Calculated properties

Within r2SCAN+D3(BJ), In7GaTe4Se4 (Pm) (-1% uniaxial strain along [100]) is found to have a d_max from Ga to its first coordination shell of 2.637 Å and an avg. transverse strain εT of 0.289 %.

Within r2SCAN, InGa3Al2N6 (Cm) (+1% biaxial strain in the (001) plane) is found to have a d_max from Ga to its first coordination shell of 2.015 Å and an out-of-plane strain normal to (001) of -0.559 %.